First-principles data

Within r²SCAN+rVV10, a surface Si atom (bonded to 3 N, and to Ru of the adsorbate; 0.2 Å below the adsorbate-free surface's top heavy atom) beside intact adsorbed Ru(EtCp)2 on clean (0001) surface of β-Si₃N₄ (adsorbed at a surface density of 0.67 × 10¹⁴ per cm²) (remark: the surface is metastable, as it has a lower form; partly dissociated, with a bond stretched by over 18%) is found to have a length of the shortest silicon–nitrogen bond of 1.73 Å, a distance from Si to its farthest bonded N neighbor of 1.85 Å and a bond length between surface Si and adsorbate Ru of 2.36 Å.